Calculated properties

Calculations on HfSiC2 in P3m1 with PET-MAD-S 1.6 (machine-learned potential) (remark: without LO-TO splitting) yield a highest-frequency Γ mode without LO–TO splitting of 911 1/cm.

With LDA, we obtain for 2H-CuScO2 in P63/mmc, #194 (remark: doubtful: it includes the strain energy of another functional's geometry) a ΔHf of -2.63 eV/atom.

Calculations on Ba4Cu2O3S3 in Cm, #8 with r2SCAN+D4 yield an average volume per atom of 21.6 Å³ per atom.

With r2SCAN+D3(BJ), we obtain for K2ZnH2Br2 in P4/mmm, #123 a directionally averaged hole effective mass (harmonic mean) of 0.723 m_0.

With PBE+D3(BJ), we obtain for Cu4OS in P-43m, #215 (uniaxial strain ∥ [111]: +1%) an average volume per atom of 16.1 Å³ per atom.

Calculations on Co7FeNi8 in Fmmm, #69 with LDA yield a net spin moment of 1.21 μB per atom.

Calculations on Ga2AlAs3 in P3m1, #156 with RPBE yield a calculated band gap Eg of 0.89 eV.

Calculations on FeTe in Cmcm, #63 (using the VTe cell parameters) with HSE06 yield a maximum spin magnetic moment on a single atom of 3.393 Bohr magnetons. When unstrained FeTe (P4/nmm) is measured, the ordered moment is 2 μB (for Fe, approximate, slightly off-stoichiometric).